Simulation summary

With HSE06 with spin–orbit coupling, we obtain for holes in Cu2ZnGeSe2S2 in Fmm2 a max. power factor/τ (T = 300 K) of 13 ×10¹⁰ W/(m K² s), a max. power factor/τ (T = 600 K) of 43 ×10¹⁰ W/(m K² s) and a max. power factor/τ (T = 900 K) of 74 ×10¹⁰ W/(m K² s). Calculations on filled skutterudite CeFe4P12 in #204 (300 K) with DFT-r2SCAN yield a median mean free path of heat carriers of 45 nm, a median velocity of the phonons responsible for heat conduction of 3.6 km/s and a median relaxation time of heat-carrying phonons of 14 ps. With r²SCAN with HSE06 band edges, we obtain for S on O's site in CaZnOS in P63mc (in the growth that favours it most) a charge-state +1 formation energy (EF at the VB maximum) of 0.72 eV and a charge-state 0 formation energy (EF at the VB maximum) of 1.02 eV. Calculations on HgMnTe2 (mercury manganese telluride) in #160 with r²SCAN+rVV10 yield a Mn quadrupolar coupling constant CQ (absolute value) of 0.615 MHz and a highest NQR transition frequency for Mn of 0.184 MHz. Calculations on electrons in CaF2 in Pnma with HSE06 with spin–orbit coupling yield a thermoelectric power at 600 K and a carrier density of 1e+18 cm⁻³ of -504 μV K⁻¹, a thermoelectric power at 600 K and a carrier density of 1e+19 cm⁻³ of -308 μV K⁻¹ and a thermoelectric power at 600 K and a carrier density of 1e+20 cm⁻³ of -132 μV K⁻¹. Calculations on LaMn2As2 (lanthanum manganese arsenide) in #139 with r²SCAN with spin–orbit coupling yield an orbital contribution to the Mn magnetic moment with spins oriented along the c axis of 0.019 μ_B and a Mn orbital moment for magnetization along the a axis of 0.020 μ_B. Calculations on Gd on Zr's site in monoclinic ZrO2 in P21/c (in the growth that favours it most) with r²SCAN with HSE06 band edges yield a formation energy with the Fermi level at midgap of 0.20 eV. Calculations on Rb5Au2Te (rubidium gold telluride) in #140 with DFT-r2SCAN yield a Vzz(Au) of -14.5 ×10²¹ V/m², an EFG asymmetry (Au) of 0.55, an Au quadrupolar coupling constant CQ (absolute value) of 192 MHz and a highest NQR transition frequency for Au of 101 MHz. With DFT-HSE06, we obtain for a substitutional Ca impurity at the La site next to a substitutional Sr impurity at the La site (Ca(La)–Sr(La)) in rhombohedral lanthanum aluminate (remark: the host may rearrange around Ca_La–Sr_La(+1); a lower state of Ca_La–Sr_La(+1) may be missing) a M_tot (q = +1) of 1 μ_B. Calculations on La on Ba's site in BaZnO2 in P3121 with r²SCAN with HSE06 band edges (remark: further charges may be stable) yield a (+/0) thermodynamic transition level above the valence band edge of 3.91 eV and a (+/0) thermodynamic transition level below the conduction band edge of 0.03 eV. Calculations on PtSeS on PbI2 with r²SCAN+rVV10 yield an interface dipole of 0.137 eV. Calculations on Sm4O4Se3 in #38 with DFT-r2SCAN yield an E_form of -3.1 eV atom⁻¹. Calculations on the Al0.5625In0.4375As/AlP0.5As0.5 heterojunction grown on GaAs(110) with HSE06 with spin–orbit coupling yield a conduction-band offset (AlP0.5As0.5 minus Al0.5625In0.4375As) of -0.078 eV. With r²SCAN+rVV10, we obtain for iridium-193 Mössbauer spectra of Sr2CoIr intermetallic in #160 an Ir quadrupole splitting of 0.41 mm/s, a Vzz(Ir) of 2.69 ×10²¹ V/m² and an EFG asymmetry (Ir) of 0.00. With DFT-HSE06, we obtain for Ni on Si's site in amorphous HfSiO4 (remark: this method failed its lab check; a learned potential made the glass) a standard deviation of the (0/-1) charge transition level above the VBM across sites of 0.30 eV, a standard deviation of the (-1/-2) charge transition level above the VBM across sites of 0.50 eV and a standard deviation of the (-2/-3) charge transition level above the VBM across sites of 0.56 eV. With r²SCAN+U with HSE06's shift, we obtain for Si0.79La0.11Al0.1OxNy glass (N/(N+O) = 0.55) (remark: a learned potential made the glass) a calculated E_Tauc of 4.811 eV and a RI at 633 nm of 1.886. With r²SCAN with spin–orbit coupling, we obtain for CoRh4Zn2Ge (cobalt rhodium zinc germanide) in #123 an orbital contribution to the Rh magnetic moment with spins oriented along the c axis of 0.015 μ_B and a Rh orbital moment for magnetization along the a axis of 0.011 μ_B. Calculations on the Sc0.7Mg0.3O1.35/single-layer WS2 heterojunction with DFT-r2SCAN (remark: a learned potential made the glass; this method failed its lab check) yield an insulator density of 3.499 g cm⁻³ and an electronic contribution to the insulator's dielectric constant of 3.841. Calculations on Sr5Ca3Mn5Ti3O24 in #1 with DFT-r2SCAN yield a Weiss temperature of -217 K. Calculations on HgBeO2 (mercury beryllium oxide) in #122 with DFT-r2SCAN yield a Vzz(Hg) of 23.7 ×10²¹ V/m², an EFG asymmetry (Hg) of 0.00, a Hg quadrupolar coupling constant CQ (absolute value) of 221 MHz and a highest NQR transition frequency for Hg of 111 MHz. Calculations on Eu2Mg3H10 in C2/m with r²SCAN+U yield a T_Curie of 17 K, a magnetic transition temperature (MFA) of 27 K, a Weiss temperature of 25 K, a magnon bandwidth W of 3.5 meV, a magnon stiffness constant D of 4.5 meV Å² and a micromagnetic exchange stiffness of 0.15 pJ/m. Calculations on PtGeS3 in #12 with r²SCAN with spin–orbit coupling yield a ni(600 K) of 1.6e+14 cm⁻³. Calculations on VPd6Zn intermetallic in #123 with r²SCAN with spin–orbit coupling yield an orbital contribution to the V magnetic moment with spins oriented along the c axis of 0.020 μ_B and a V orbital moment for magnetization along the a axis of 0.013 μ_B. Calculations on MnNp2I8 in C2/m with r²SCAN+U+rVV10 yield a distance to the convex hull of 20 meV/atom.